DFT results

With r2SCAN on HSE06 geometries, we obtain for the point defect Si(N) in AlN (defect charge +2, electron spin 3/2, point symmetry close to C_3v) (remark: such values missed their lab check; not corrected for spin contamination; values under 150 MHz may be the supercell's) a zero-field splitting D (spin-spin part only) of -65 MHz and a size of the zero-field splitting E (spin-spin part only) of 0.00 MHz. Calculations on B(Si)-N(O) in alpha-quartz O2Si (charge -1, spin 1/2, about C1 symmetry, nucleus: O with 1 B at 1.47 Å and 1 Si at 1.58 Å, 2.42 Å from the atom with the most spin) with DFT-HSE06 yield a net p spin on the atom (in its PAW sphere) of 0.028 electrons.